Calculated properties

formula; space group; case; theory; remark; result
Pd; Fm-3m, #225; C at a vacancy trap site, C next to 5 Pd; DFT-r2SCAN; run without spin, though r2SCAN would give the crystal moments; "shortest C-Pd interatomic distance 1.95 Å; shortest distance from C to the ideal lattice position of a remaining Pd atom 1.86 Å; d(C–nearest vacant Pd site) 2.1 Å"
Ru/o-Hf0.5Zr0.5O2/Ru stack in short circuit ((111)-oriented Pca2_1 film, (0001)-oriented metal); -; 6 cation planes thick, ordered alloy, hcp Ru strained to fit the film, abrupt single-domain model, polarization counted from cubic fluorite, with 1/2 F added for each outermost cation at its top interface; r2SCAN+rVV10; not checked against measurements; "interface-averaged electron Schottky barrier in the up-polarized state minus that in the down-polarized state 0.11 eV; energy difference between the two polarisation directions (upward minus downward) -0.40 J/m²; bias VTE on the top electrode for degenerate ±P states (linear approximation) 0.54 V"
SiH2Cl2 on hydroxylated bixbyite In2O3(111) with 3.4 bridging OH per nm²; -; coverage 0.56 per nm², intact; RPBE-D3//r2SCAN+rVV10; "not checked against measurements; a bond of the surface opens"; adsorption energy (negative if bound) -1.28 eV
TiN(111), with a full layer of O in the places of the next N, and H on one O in three versus amorphous SiO2 with 4.1 OH per nm²; -; initial uptake of tricarbonyl(1,3-cyclohexadiene)ruthenium with no inhibitor, precursor at 10 Pa; transition-state theory on rev-vdW-DF2//r2SCAN+rVV10 (no better than guessing on published processes); "this method missed its lab check on sticking probabilities; first steps on ideal surfaces, not a film's selectivity; one patch of a glass that a learned potential made; the limits are for a further step that takes 1 s or no time; the slab has a lower form; this approach missed its lab check on selectivity; uptake on SiO2 may be too low"; "lower bound on log10 of the oxidized TiN:SiO2 uptake-rate ratio at 150 °C -10.5; lower bound on log10 of the oxidized TiN:SiO2 uptake-rate ratio at 250 °C -8.1; lower bound on log10 of the oxidized TiN:SiO2 uptake-rate ratio at 350 °C -6.5; upper limit of log10 of the uptake rate on oxidised TiN over that on SiO2 at 150 °C -1.2; upper limit of log10 of the uptake rate on oxidised TiN over that on SiO2 at 250 °C 1.2; upper limit of log10 of the uptake rate on oxidised TiN over that on SiO2 at 350 °C 1.1"
amorphous SiO2 with a surface OH concentration of 4.1 × 10¹⁴ cm⁻²; -; etch step (*O)2SiF2 + HF(g) + H2O(g) → (*O)SiF3 + *OH + H2O(g) (HF breaking the Si-O back bond, with H2O as the proton's relay), at a site where one Si atom starts bonded to F at 1.58, F at 1.58, O at 1.59, O at 1.61 Å, 1.45 nm² cell; ωB97M-V//r2SCAN+rVV10; "r2SCAN+rVV10 missed its lab check on barriers; a better way to the gas may need less; one patch of a glass that a learned potential made; one site of one small amorphous model; the reference surface relaxed to a lower form; the surface is metastable, as it has a lower form"; overall activation energy with desorption included, taken as the largest climb from any state to a later one 0.83 eV
atomic Cl adlayer on Al-terminated RuAl(100); -; 1.07 nm² cell; rev-vdW-DF2; not checked against measurements; "average formation energy per adsorbate at a coverage of 0.9 nm⁻², relative to gas-phase Cl2 -2.79 eV; average formation energy per adsorbate at a coverage of 3.7 nm⁻², relative to gas-phase Cl2 -2.64 eV; average formation energy per adsorbate at a coverage of 5.6 nm⁻², relative to gas-phase Cl2 -2.54 eV; average formation energy per adsorbate at a coverage of 7.4 nm⁻², relative to gas-phase Cl2 -2.47 eV; average formation energy per adsorbate at a coverage of 9.3 nm⁻², relative to gas-phase Cl2 -2.25 eV; average formation energy per adsorbate at a coverage of 10.2 nm⁻², relative to gas-phase Cl2 -2.08 eV"
3C-SiC (space group F-43m) doped with 1.8×10²¹ cm⁻³ Ge occupying 3.7% of the C sites; -; periodic array of neutral dopants, at the undoped r2SCAN lattice, no spin-orbit coupling; TASK on r2SCAN geometries; "not checked against measurements; the valence band edge is ill-defined"; "doping shift ΔEv of the lowest-energy component of the split VB edge -0.312 eV; spectral weight of the lowest sublevel of the split valence band edge 61 %; dopant-induced energy shift of the second-lowest-lying state split from the valence-band edge 0.851 eV; spectral weight of the second-lowest sublevel of the split valence band edge 35 %"
reaction in which peracetic acid oxidizes the Ge–Si bond of the SiGe model cluster GeH2(OH)–SiH3 in water; -; 3 further explicit waters, etchant at 1 mol/L, multistep oxidation; r2SCAN-D4/SMD//B3LYP-D4; "this method missed its lab check; the change with temperature is unreliable; ωB97M-V's barriers for Ge and SiGe are far above those from measured etch rates"; log₁₀(k_TST/s⁻¹) per bond (80 °C, [etchant] = 1 M) 1.4
single Mo atom on freestanding pristine monolayer 1H-WS2; -; at the transition state for passing through; r2SCAN+rVV10; -; "vertical distance from the sheet midplane 0.06 Å; Bader partial charge of molybdenum 1.00 e; Hirshfeld magnetic moment of Mo 0.00 Bohr magnetons; total spin magnetic moment 0 Bohr magnetons; nearest-neighbour Mo–S distance 2.37 Å; nearest-neighbour Mo–W distance 2.44 Å"
the (001) twin boundary in monoclinic HfO2; -; -; DFT-PBEsol; "not checked against measurements; may depend on the cell's size"; work of separation of the interface 2.81 J/m²
amorphous Si3N4 with 4.3 NH2 and 4.3 NH per 100 Å² of surface; -; "H2O adsorbed on a full inhibitor layer of trichloro(propyl)silane (bound by Si(nPr)Cl3 + H* → SiC3H7Cl2* + HCl; 2.6 per nm²), 1.16 nm² cell"; transition-state theory on optB88-vdW//r2SCAN+rVV10; "r2SCAN+rVV10 missed its lab check on layers' densities and losses; one patch of a glass that a learned potential made; the slab has a lower form"; "Arrhenius desorption activation energy of the intact molecule at 250 °C 0.25 eV; log10 of the molecular desorption rate constant in s⁻¹ at 150 °C 12.0; log10 of the molecular desorption rate constant in s⁻¹ at 250 °C 12.6; log10 of the molecular desorption rate constant in s⁻¹ at 350 °C 13.0"
wurtzite BeO; P63mc, #186; diffusion of interstitial F, path: the lowest for long-range travel within one plane, charge -1; DFT-HSE06; "a rival form or path lies close; not checked against measurements"; "migration volume (positive if pressure raises the barrier) 1.7 Å3; dE_m/dε for in-plane biaxial strain, (001) plane (ε > 0 in tension) 83 meV/%; minimum strain derivative of the migration barrier over orientations, uniaxial stress along [100] (tensile strain positive) 31 meV/%; maximum strain derivative of the migration barrier over orientations, uniaxial stress along [100] (tensile strain positive) 32 meV/%"